Computed values

Q: What does r²SCAN+rVV10 give for AgGaZn2 [P4/mmm, No. 123] (remark: doubtful)?
A: The mean magnitude of the group velocity on the Fermi surface is 11.60 10⁵ m/s.